DFT-r2SCAN gives LiCaCl3 (space group R3c) a volume of 23.4 Å³/atom.
DFT-PBEsol predicts that Ti$_{3}$Fe (space group No. 71) (remark: without LO-TO splitting) has a top optical phonon of 297 cm-1.
MACE-MPA-0 (machine-learned potential) gives ZrCoZn (space group No. 63) (-0.8% uniaxial strain along [001]) a lowest optical phonon at the zone centre (negative if imaginary) of 116.2 cm⁻¹.
optB86b-vdW predicts that Zr$_{3}$Ru (space group No. 71) has an energy of formation of -0.31 eV/atom.
DFT-r2SCAN predicts that HfPd$_{2}$Ag (space group No. 123) (remark: without LO-TO splitting) has a top optical phonon of 186 cm-1.
DFT-PBEsol predicts that NbPd$_{2}$Al$_{3}$ (space group No. 123) has a lowest optical phonon at the zone centre (negative if imaginary) of 88.10 cm⁻¹, a resistivity from phonons at 300 K (in the basal plane) of 19.55 μΩ cm, a resistivity from phonons at 300 K (along c) of 17.24 μΩ cm, an electron-phonon coupling constant λ of 0.449 and an electrons' mean free path at 300 K of 9.888 nm.
DFT-HSE06 gives V$_{3}$MoSi$_{2}$ (space group No. 42) (on the lattice of Ta3MoSi2) a density of states within about 0.2 eV of the Fermi level of 0.643 states/eV per atom.
HSE03+SOC predicts that LiAg$_{2}$SO$_{4}$F (space group No. 111) has a hole mass (harmonic mean over directions) of 1.288 m_e and a highest zone-centre vibration of the computed cell of 1091 cm⁻¹.
DFT-HSE06 predicts that PbSn2ZnS4 (space group Cm) (-1.5% biaxial strain in the (100) plane) has a calculated smallest direct gap of 1.820 eV, an energy relative to the unstrained cell of 1.809 meV/atom and a mean in-plane stress, positive in tension of -0.758 GPa.
DFT-PBEsol gives Hf$_{4}$RhZn (space group No. 123) a resistivity times mean free path, ρλ (in the basal plane) of 11.56 10⁻¹⁶ Ω m², a resistivity times mean free path, ρλ (along c) of 23.08 10⁻¹⁶ Ω m², a Poisson's ratio (Hill average) of 0.306, a longitudinal speed of sound in a polycrystal of 4.064 km/s, a transverse speed of sound in a polycrystal of 2.149 km/s and an elastic Debye temperature of 269.9 K.
DFT (LDA) gives LuCuSnS$_{3}$ (space group No. 11) (remark: doubtful: it includes the strain energy of another functional's geometry) an energy of formation of -1.16 eV/atom.
DFT (LDA) predicts that In$_{3}$GaP$_{2}$As$_{2}$ (space group No. 8) (remark: doubtful: it includes the strain energy of another functional's geometry) has an energy of formation of -0.22 eV/atom.